DFT (r2SCAN) gives Ga4Pd6Y [P-6m2] an unscreened free-carrier plasma energy ħω_p of 4.09 eV, a minimum unscreened plasma energy over polarizations of 3.92 eV, an energy of the lowest plasmon mode of 13.20 eV, a plasmonic figure of merit −ε′/ε″ at 633 nm of 0.26, a solar absorptance at zero transmittance of 40 % and a visible light transmission (VLT) through a 10 nm film of 30 %.

DFT (r2SCAN) predicts that Nb5Si4 [P4_12_12] has a 4d orbital population per Nb atom (occupied states) of 4.4, a centroid of the occupied Nb 4d PDOS (EF = 0) of -3.00 eV, a 3p orbital population per Si atom (occupied states) of 2.8 and a centroid of the occupied Si 3p PDOS (EF = 0) of -4.15 eV.